According to r2SCAN+rVV10, Ba6PS2At3 [C2/m] has a calculated band gap of 0.00 eV. According to r2SCAN meta-GGA, cerium iron germanide (CeFe2Ge2) [I4/mmm, tetragonal] has a mean Bader charge (Ce) of 1.46 e, a mean Bader charge (Fe) of 0.19 e and a mean Bader charge (Ge) of -0.93 e. At the HSE06 hybrid DFT level, PuAg<sub>2</sub>Cs<sub>3</sub>Br<sub>9</sub> [P-3m1] shows a calculated band gap of 0.00 eV. At the r2SCAN meta-GGA level, CuAu6Zn8 [R-3] shows a plasma frequency of 6.63 eV, a rms Fermi velocity of 9.66 ×10⁵ m/s, a resistivity times mean free path of 11.5 ×10⁻¹⁶ Ω m², a lowest plasma frequency of 6.50 eV, a highest plasma frequency of 6.88 eV and a resistivity times mean free path along best axis of 10.7 ×10⁻¹⁶ Ω m². According to r2SCAN meta-GGA, Zr3Ti2Al3 [P63/mcm] has an electrons per atom (filled shells, Zr 4d) of 3.1, a band centre from the Fermi level (filled shells, Zr 4d) of -1.19 eV, an electrons per atom (filled shells, Ti 3d) of 2.8, a band centre from the Fermi level (filled shells, Ti 3d) of -1.05 eV, an electrons per atom (filled shells, Al 3p) of 2.5 and a band centre from the Fermi level (filled shells, Al 3p) of -1.81 eV. At the r2SCAN+rVV10 level, In2GaI3 [Immm] shows a calculated band gap of 1.18 eV. According to HSE06 hybrid DFT, Li<sub>5</sub>PS<sub>4</sub>Cl<sub>2</sub> [Amm2] has a calculated least direct gap of 3.96 eV and a calculated band gap with spin-orbit coupling of 3.87 eV. According to r2SCAN meta-GGA, VCo<sub>3</sub>Se<sub>4</sub> [R3m] has a calculated least direct gap slope with log volume of 0.20 eV, a log moment slope with log volume of 0.36 and a hydrostatic bulk modulus of 37.7 GPa. At the r2SCAN+rVV10 level, AlAgCl<sub>5</sub> [C2/c] shows a hole mass (at 5° from c) of 3.2 m_e, a hole mass (along b) of 16 m_e and a hole mass (at 5° from the normal to the bc plane) of 38 m_e. At the r2SCAN meta-GGA level, ZnPdCa<sub>4</sub> [P4/mmm] shows a formation energy of -0.32 eV per atom. According to r2SCAN shifted to the HSE06 gap, SnScO<sub>2</sub>F [P4mm] has a refractive index at 589 nm (across c) of 2.19 and a refractive index at 589 nm (along c) of 2.12. At the r2SCAN meta-GGA level, ScIrCuSn [F-43m] shows a permittivity at 633 nm (ε1) of 2.8 and a permittivity at 633 nm (ε2) of 14.